We ran r2SCAN+SOC on UNi4Al (space group F-43m) and found that its density of states within about 0.4 eV of the Fermi level is 1.253 states/eV per atom.

We ran DFT-HSE06 on an AuScBaSe3(010) slab (space group P2_1/m, #11) (slab thickness = 8.1 Å) and found that its electron affinity is 2.8 eV.

We ran optB88-vdW on Cd substituting for Mg (site 2 of 3) in SrMg9Y2 (space group C2/m) (1 in 27) and found that its density of states within about 0.4 eV of the Fermi level is 0.763 states/eV per atom.

We ran DFT-HSE06 on a neutral Ru-site vacancy (VRu) (14-fold site) in SnRu6Hf5 (space group Immm, #71) (24 atoms per supercell) and found that its density of states within about 0.4 eV of the Fermi level is 0.281 states/eV per atom.

When a neutral Si-site vacancy (VSi) (site 1 of 5) in Si5Ge3Sn2 (space group Imm2, #44) (30-atom cell, μi = μi(pure element)) is calculated with DFT (LDA) (remark: doubtful: it includes the strain energy of another functional's geometry), the formation energy is 1.9 eV.

We ran BEEF-vdW on NbLaSi3 (space group P6_3/mmc, #194) and found that its density of states within about 0.4 eV of the Fermi level is 0.438 states/eV per atom.

We ran DFT (LDA) on AlNi8 (space group I4/mmm, #139) (remark: doubtful: it includes the strain energy of another functional's geometry) and found that its formation energy is -0.2 eV/atom.

We ran DFT-r2SCAN on Sb substituting for V in Cs2VBr6 (space group Fm-3m) (1 in 4) and found that its net spin moment of the cell is 4 μB and its largest spin moment on one atom is 1.434 μB.

We ran DFT-PBEsol on Si substituting for Bi in BiRhF6 (space group R-3) (1 in 4) and found that its substitution energy is -1.4 eV.

When the (110) surface of Nb3In (space group P4/mmm) (12.0 Å film) is calculated with r2SCAN+SOC, the surface energy is 1.9 J/m2.

When a substitutional Ge impurity at the Zn site (GeZn) in chalcopyrite SnZnAs2 (space group I-42d, #122) (site fraction 1/8) is calculated with DFT-r2SCAN (remark: doubtful), the substitution energy is 2.0 eV.

We ran rVV10 on a ZnRh2Ir(100) slab (space group I-4m2, #119) (slab thickness = 5.7 Å) and found that its density of states within about 0.2 eV of the Fermi level is 1.185 states/eV per atom.

We ran SOGGA on WFeCa2O6 (space group R3, #146) and found that its density of states within about 0.4 eV of the Fermi level is 0.292 states/eV per atom, its spin polarisation near the Fermi level is -99.69 % and its largest spin moment on one atom is 3.620 μB.

When a HgCu2GeS2Te2(110) slab (space group Fmm2, #42) (slab thickness = 14.5 Å) is calculated with DFT (LDA) (remark: doubtful: the cells may differ in a second way, such as a distortion that only some of them made, so their differences needn't come from the stated change), the ionization energy is 5.2 eV.

When a NiPt2Fe3(100) slab (space group C2/m, #12) (slab thickness = 12.8 Å) is calculated with GAM, the net magnetic moment is 1.7 μB/atom.

When a substitutional Ti impurity at the Hf site (TiHf) (next to 2 S and 4 Se) in a sheet of Zr3Hf2S7Se3 (site fraction 1/4) is calculated with DFT-r2SCAN, the substitution energy is 0.9 eV.

When Ru substituting for Fe (8-fold site) in Fe3Al2Si (space group P-3m1) (1 in 27) is calculated with DFT-r2SCAN, the density of states within about 0.4 eV of the Fermi level is 0.675 states/eV per atom, the spin polarisation near the Fermi level is -26.22 %, the net spin moment of the cell is 8.828 μB and the largest spin moment on one atom is 1.690 μB.

When Sn2Al2Si2O11 (space group P-1, #2) is calculated with r2SCAN+D3(BJ), the mean distance from Sn to its 4 nearest neighbours is 1.935 Å.

When a Zn4RuLa2(100) slab (space group P4/nmm, #129) (slab thickness = 7.1 Å) is calculated with DFT-r2SCAN, the density of states within about 0.2 eV of the Fermi level is 0.385 states/eV per atom.

We ran DFT-PBEsol on a substitutional Li impurity at the Pt site (LiPt) in L11 CuPt (space group R-3m, #166) (site fraction 1/16) and found that its substitution energy is -0.1 eV.

We ran DFT-PBEsol on the (10-10) surface of Mg3PtGa3Ge2 (space group P-62m) (11.7 Å film) and found that its work function is 3.9 eV.

When a neutral In-on-Al antisite in InAlSe3 (space group Cmc21) (30-atom cell) is calculated with HSE06+D3(BJ), the calculated widest gap near the Fermi level is 1.951 eV and the calculated gap between filled and empty levels is 1.951 eV.

When a substitutional Mn impurity at the Si site (MnSi) (next to 3 Ge and 1 Sn) in Sn5Ge4Si3 (space group P3m1, #156) (site fraction 1/9) is calculated with DFT (LDA) (remark: doubtful: the moment doesn't fit the electron count, so bands are partly filled on this k-mesh), the net spin moment of the cell is 3.223 μB and the largest spin moment on one atom is 3.086 μB.

We ran MACE-MPA-0 (machine-learned potential) on a CuAu2(001) slab (space group I4/mmm, #139) (slab thickness = 16.5 Å) and found that its surface energy is 0.7 J/m2.

We ran DFT (LDA) on a PbCa2Br6(10-10) slab (space group P-31m, #162) (slab thickness = 12.6 Å) and found that its electron affinity is 3.3 eV.

When Be4RbAs3 (space group P4/mmm, #123) is calculated with DFT-r2SCAN, the calculated widest gap near the Fermi level is 0.857 eV and the calculated gap between filled and empty levels is 0.857 eV.

When a substitutional Bi impurity at the Si site (BiSi) in SiSSe (space group C2/m, #12) (site fraction 1/12) is calculated with DD-r2SCANH, the calculated widest gap near the Fermi level is 2.217 eV, the calculated gap between filled and empty levels is 1.646 eV, the net spin moment of the cell is 1 μB and the largest spin moment on one atom is 0.273 μB.

When a neutral Mo-on-Ti antisite (site 3 of 4) in Ti2MoC2Si (space group P3m1) (48-atom cell) is calculated with DFT-r2SCAN, the density of states within about 0.4 eV of the Fermi level is 0.401 states/eV per atom.

When SnRuVTi (space group F-43m, #216) is calculated with DFT-HSE06 (remark: doubtful), the calculated band gap is 0.6 eV.

We ran PBEsol+U on Ni2CuTeO6 (space group R3, #146) and found that its density of states within about 0.4 eV of the Fermi level is 0.276 states/eV per atom, its spin polarisation near the Fermi level is -94.19 % and its largest spin moment on one atom is 1.732 μB.

When a substitutional Mo impurity at the Ta site (MoTa) in TaBi2NaO6 (space group R3, #146) (site fraction 1/4) is calculated with DFT-PBEsol, the net spin moment of the cell is 1 μB.

When the (110) surface of Ta5Ru3 (space group P4/mmm) (4.5 Å film) is calculated with DFT-PBEsol (remark: doubtful), the density of states within about 0.2 eV of the Fermi level is 1.214 states/eV per atom.